Computed values

Task: estimate the r2SCAN result for HfZn3 (Cmcm).
Answer: net spin moment 0.00 μB/atom